First-principles data

| Formula | Space group | System | Method | Remark | Lowest resonant phonon-scattering frequency (sharp or broad, from the scattering phase shifts) [THz] |
|---|---|---|---|---|---|
| c-indium oxide | - | B incorporated on the In sublattice (B_In), C2-symmetric In site, neutral, B relaxed off the site, like an interstitial beside a vacancy | PBEsol (partly with r²SCAN force constants) + T-matrix | not checked against measurements | 2.0 |
| monoclinic hafnium oxide | P21/c, no. 14 | H in an interstitial position (H_i), charge -1 | HSE06 (partly with r²SCAN force constants) + T-matrix | not checked against measurements; the defect's scattering is probably a little low; a charged defect's resonance can depend on the cell's size; the host's anharmonic force constants fit less well than usual | 3.0 |
| wurtzite beryllium oxide | P63mc, no. 186 | Sb incorporated on the Be sublattice (Sb_Be), charge +1 | PBEsol (partly with r²SCAN force constants) + T-matrix | not checked against measurements; the defect's scattering is probably a little low; a charged defect's resonance can depend on the cell's size | 1.9 |
| alpha-alumina | R-3c, no. 167 | F in an interstitial position (F_i), charge -1 | HSE06 (partly with r²SCAN force constants) + T-matrix | not checked against measurements; the defect's scattering is probably a little low; a charged defect's resonance can depend on the cell's size | 5.4 |